Task: estimate the r2SCAN+rVV10 result for a neutral Mo-on-W antisite in TaW2MoSe8 (space group P-6m2) (36-atom cell).
Answer: density of electronic states g(E) within roughly 0.4 eV on either side of the Fermi level 0.205 states/eV per atom

Q: What does r²SCAN give for a tin dopant on a hafnium site (SnHf) in ScHfN2 (space group P4/mmm, #123) (1 in 8)?
A: The density of electronic states g(E) within roughly 0.4 eV on either side of the Fermi level is 0.247 states/eV per atom.

Q: What does GGA-PBEsol give for an iron dopant on an iridium site (FeIr) (next to 6 Hf, 4 Ir and 2 Mg) in MgHf5Ir6 (space group C2/m, #12) (1 in 12)?
A: The density of electronic states g(E) within roughly 0.4 eV on either side of the Fermi level is 0.588 states/eV per atom.

Task: estimate the EV93 result for a cadmium dopant on a molybdenum site (CdMo) in cubic BaMoO3 (1 in 8).
Answer: density of electronic states g(E) within roughly 0.4 eV on either side of the Fermi level 0.380 states/eV per atom

Q: What does HSE give for the neutral barium vacancy (VBa) (18-fold site) in Ba3Cu3Si2 (space group R-3m, #166) (32-atom cell)?
A: The density of electronic states g(E) within roughly 0.4 eV on either side of the Fermi level is 0.277 states/eV per atom.

Task: estimate the HSE result for the neutral oxygen vacancy (VO) in YCu3O4 (space group Pm-3n, #223) (32-atom cell) (remark: doubtful: the average over energy may be far from the value at the Fermi level itself, and can even change the other way).
Answer: density of electronic states g(E) within roughly 0.4 eV on either side of the Fermi level 0.263 states/eV per atom

Task: estimate the r²SCAN result for Ti3FeAl3Si2 (space group P-62m).
Answer: density of electronic states g(E) within roughly 0.4 eV on either side of the Fermi level 0.693 states/eV per atom

Task: estimate the WC result for Fe substituting for Be in BeCu (space group Pm-3m) (1 in 16).
Answer: density of electronic states g(E) within roughly 0.4 eV on either side of the Fermi level 0.303 states/eV per atom, spin polarization ratio near the Fermi energy -21.34 %, total spin moment m_s of the cell 1.709 μ_B and maximum site-projected spin moment 1.931 μ_B

Q: What does r²SCAN give for the neutral magnesium vacancy (VMg) (13-fold site) in Mg5Rh2Pt (space group Pbam, #55) (32-atom cell)?
A: The density of electronic states g(E) within roughly 0.4 eV on either side of the Fermi level is 0.348 states/eV per atom.

Q: What does r²SCAN give for a neutral Ta-on-Nb antisite (next to 4 Nb and 4 Ta) in TaNb2 (space group Cmmm) (24-atom cell)?
A: The density of electronic states g(E) within roughly 0.4 eV on either side of the Fermi level is 1.318 states/eV per atom.

Q: What does GGA-PBEsol give for Y4InGaO (space group Pm, #6)?
A: The density of electronic states g(E) within roughly 0.4 eV on either side of the Fermi level is 0.653 states/eV per atom and the energy of mixing ΔE_mix (reference states: Y4In2O and Y4Ga2O, both in space group P21/m) is 12.97 meV atom⁻¹.

Task: estimate the r²SCAN result for a cobalt dopant on an iron site (CoFe) in KFeAs (space group P4/nmm, #129) (1 in 8) (remark: doubtful).
Answer: density of electronic states g(E) within roughly 0.4 eV on either side of the Fermi level 0.667 states/eV per atom, spin polarization ratio near the Fermi energy -2.36 %, total spin moment m_s of the cell 11.12 μ_B and maximum site-projected spin moment 2.191 μ_B

Task: estimate the HSE result for a neutral Fe vacancy (6-fold site) in MgCr3Fe2O8 (space group R3m) (28-atom cell).
Answer: density of electronic states g(E) within roughly 0.4 eV on either side of the Fermi level 0.038 states/eV per atom, spin polarization ratio near the Fermi energy 100 %, total spin moment m_s of the cell 12 μ_B and maximum site-projected spin moment 4.138 μ_B

Task: estimate the r²SCAN result for the neutral sulfur vacancy (VS) (site 1 of 4) in W2MoReS8 (space group Imm2, #44) (24-atom cell).
Answer: density of electronic states g(E) within roughly 0.4 eV on either side of the Fermi level 0.164 states/eV per atom

Q: What does HISS give for the neutral gold vacancy (VAu) in ScNi4Au (space group F-43m, #216) (24-atom cell)?
A: The density of electronic states g(E) within roughly 0.4 eV on either side of the Fermi level is 0.510 states/eV per atom.

Task: estimate the BLYP result for NbW3 (space group Immm, #71) (remark: doubtful: the average over energy may be far from the value at the Fermi level itself, and can even change the other way).
Answer: density of electronic states g(E) within roughly 0.4 eV on either side of the Fermi level 0.437 states/eV per atom

Q: What does r²SCAN give for the neutral platinum vacancy (VPt) (site 1 of 4) in HfMoPt4Si6 (space group Pm, #6) (24-atom cell)?
A: The density of electronic states g(E) within roughly 0.4 eV on either side of the Fermi level is 0.279 states/eV per atom.

Q: What does rVV10 give for SnGe7Te4 (space group Cm, #8)?
A: The density of electronic states g(E) within roughly 0.4 eV on either side of the Fermi level is 0.222 states/eV per atom, the Voigt–Reuss–Hill shear modulus is 17.40 GPa, the VRH Young's modulus is 44.93 GPa, the highest Γ-point phonon frequency of the simulation cell is 239.7 cm⁻¹, the energy of mixing ΔE_mix (reference states: Sn2Te and Ge2Te, both in space group Cmcm) is 17.04 meV atom⁻¹ and the ν_VRH is 0.291.

Task: estimate the HSE12s result for a boron dopant on a carbon site (BC) (next to 3 Si and 1 Ta) in TaTi2SiC4 (space group P3m1, #156) (1 in 16).
Answer: density of electronic states g(E) within roughly 0.4 eV on either side of the Fermi level 0.190 states/eV per atom

Task: estimate the r2SCAN+SOC result for a neutral Pd vacancy in Hf2MoPd (space group Fm-3m) (32-atom cell).
Answer: density of electronic states g(E) within roughly 0.4 eV on either side of the Fermi level 0.567 states/eV per atom

Task: estimate the GGA-PBEsol result for BaCoGe (space group P4/nmm).
Answer: density of electronic states g(E) within roughly 0.4 eV on either side of the Fermi level 0.796 states/eV per atom

Q: What does GGA-PBEsol give for a barium dopant on a calcium site (BaCa) in CaCu3O4 (space group Cmmm, #65) (1 in 4) (remark: doubtful: the moment doesn't fit the electron count, so bands are partly filled on this k-mesh)?
A: The density of electronic states g(E) within roughly 0.4 eV on either side of the Fermi level is 0.335 states/eV per atom, the spin polarization ratio near the Fermi energy is 4.07 %, the total spin moment m_s of the cell is 1.689 μ_B and the maximum site-projected spin moment is 0.244 μ_B.

Q: What does LDA give for VRu2Zn (space group P4/mmm)?
A: The density of electronic states g(E) within roughly 0.4 eV on either side of the Fermi level is 0.685 states/eV per atom.

Task: estimate the SOGGA result for a gallium dopant on a germanium site (GaGe) in BaMg2Zn2Ge2 (space group R-3m, #166) (1 in 8) (remark: doubtful).
Answer: density of electronic states g(E) within roughly 0.4 eV on either side of the Fermi level 0.286 states/eV per atom

Task: estimate the optB88-vdW result for a cadmium dopant on a zirconium site (CdZr) in rock-salt zirconium(IV) carbide (1 in 16).
Answer: density of electronic states g(E) within roughly 0.4 eV on either side of the Fermi level 0.250 states/eV per atom

Q: What does r²SCAN give for Ga substituting for Au (14-fold site) in Ca3ScAu4 (space group P4/mmm) (1 in 16) (remark: doubtful)?
A: The density of electronic states g(E) within roughly 0.4 eV on either side of the Fermi level is 0.547 states/eV per atom.

Task: estimate the MS1 result for HfIr3B4 (space group P6_3/m, #176).
Answer: density of electronic states g(E) within roughly 0.4 eV on either side of the Fermi level 0.238 states/eV per atom

Task: estimate the GGA-PBEsol result for W3GeSi5 (space group Fmm2, #42).
Answer: density of electronic states g(E) within roughly 0.4 eV on either side of the Fermi level 0.149 states/eV per atom

Task: estimate the r2SCAN+SOC result for neutral copper on the silver site (CuAg) (next to 6 Ag, 2 Al and 4 Cu) in Ag2CuAl2 (space group Imm2, #44) (35-atom cell).
Answer: density of electronic states g(E) within roughly 0.4 eV on either side of the Fermi level 0.295 states/eV per atom

Q: What does r²SCAN give for neutral palladium on the zinc site (PdZn) in ZrPd6Zn (space group P4/mmm, #123) (32-atom cell)?
A: The density of electronic states g(E) within roughly 0.4 eV on either side of the Fermi level is 0.628 states/eV per atom.

Q: What does vdW-DF2 give for TaNbMo12 (space group R-3, #148)?
A: The density of electronic states g(E) within roughly 0.4 eV on either side of the Fermi level is 0.593 states/eV per atom.

Q: What does r²SCAN give for a zinc dopant on an indium site (ZnIn) (site 2 of 2) in Sc12ZrIn3 (space group P4/mmm, #123) (1 in 6)?
A: The density of electronic states g(E) within roughly 0.4 eV on either side of the Fermi level is 1.314 states/eV per atom.